Ge2BiGaS5 (P3m1) by rev-vdW-DF2 → average volume per atom 21.2 Å³ per atom
ordered Si₀.₅Ge₀.₅ (Pmma) by GFN1-xTB (tight binding) → average volume per atom 23.1 Å³ per atom
VW₂N₃ (P-6m2) by PBEsol → density of states within about 0.2 eV of the Fermi energy 0.475 states/eV per atom
ordered Ca₀.₅Ba₀.₅O₂ (P2₁/c) by r2SCAN+D4 → CBM effective mass 0.85 m_0